Computed values

compound, space group, system, method, result
Cu4Sc3Si4, #12, "neutral Si vacancy (3-fold site), 33-atom cell", r2SCAN+rVV10, density of states within about 0.4 eV of the Fermi level 0.334 states/eV per atom
Ir2BaB2, #139, "neutral Ba vacancy, 25-atom cell", BLYP, density of states within about 0.4 eV of the Fermi level 0.302 states/eV per atom
MoHfAs, #157, "Ge-on-As substitution (9-fold site), 1 in 9", r2SCAN, density of states within about 0.4 eV of the Fermi level 0.518 states/eV per atom
Al2NiRu4Ti, #166, -, PBEsol, density of states within about 0.4 eV of the Fermi level 0.704 states/eV per atom
NiCu2V18P3, #143, -, r2SCAN, density of states within about 0.4 eV of the Fermi level 1.052 states/eV per atom; energy of mixing from V6NiP and V6CuP in the P3 structure 0.645 meV/atom
TaTiC, #160, -, rMS-RPBEl, density of states within about 0.4 eV of the Fermi level 0.629 states/eV per atom
In5CoSc, #123, -, PBEsol, density of states within about 0.4 eV of the Fermi level 0.420 states/eV per atom
Al3Pt2, #164, "Ta-on-Al substitution (6-fold site), 1 in 18", AM05, density of states within about 0.4 eV of the Fermi level 0.246 states/eV per atom
Ta2W3Mo3, Pmm2, -, PBEsol, density of states within about 0.4 eV of the Fermi level 0.467 states/eV per atom
ZnMn8Ti2Hf, #156, "W-on-Mn substitution (next to 3 Hf, 6 Mn and 3 Ti), 12.5% W", SOGGA11, density of states within about 0.4 eV of the Fermi level 1.219 states/eV per atom
Sn2Au3Ca2, #12, "neutral antisite Ca on the Au sublattice (3-fold site), 42-atom cell", r2SCAN+SOC, density of states within about 0.4 eV of the Fermi level 0.316 states/eV per atom
trichromium silicide, #223, "In-on-Cr substitution, 1 in 24", LDA, density of states within about 0.4 eV of the Fermi level 0.756 states/eV per atom
TiNb2Hf2C5, #160, "W-on-Ti substitution, 1 in 4", r2SCAN, density of states within about 0.4 eV of the Fermi level 0.278 states/eV per atom
GaNiFe2 inverse Heusler alloy, -, "neutral antisite Ga on the Ni sublattice, 32-atom cell", rev-vdW-DF2, density of states within about 0.4 eV of the Fermi level 0.708 states/eV per atom; spin polarisation near the Fermi level -28.40 %; net spin moment of the cell 36.88 μB; largest spin moment on one atom 2.556 μB
Ga2Ir, #189, -, optB86b-vdW, density of states within about 0.4 eV of the Fermi level 0.325 states/eV per atom
dimolybdenum nitride, #59, "neutral N vacancy, 24-atom cell", r2SCAN, density of states within about 0.4 eV of the Fermi level 0.507 states/eV per atom
CoLa4Sb2, #65, -, BEEF-vdW, density of states within about 0.4 eV of the Fermi level 0.792 states/eV per atom
ZnZr2N, #194, -, r2SCAN+SOC, density of states within about 0.4 eV of the Fermi level 0.455 states/eV per atom
CuTi3, #223, "neutral Cu vacancy, 32-atom cell", PBEsol, density of states within about 0.4 eV of the Fermi level 1.269 states/eV per atom
InAg3, #12, "Cd-on-In substitution, 1 in 8", PBEsol+D3(BJ), density of states within about 0.4 eV of the Fermi level 0.309 states/eV per atom
NbTi4C3N2, #166, "neutral antisite C on the N sublattice, 40-atom cell", PBEsol, density of states within about 0.4 eV of the Fermi level 0.299 states/eV per atom
W3TaSe8, #44, -, LDA, density of states within about 0.4 eV of the Fermi level 0.291 states/eV per atom
AgTi2ZrN, #123, "neutral N interstitial, 30-atom cell", PBEsol, density of states within about 0.4 eV of the Fermi level 0.676 states/eV per atom
WNb4HfC4, #2, "neutral C vacancy (next to 2 Hf, 3 Nb and 1 W), 30-atom cell", PBEsol, density of states within about 0.4 eV of the Fermi level 0.438 states/eV per atom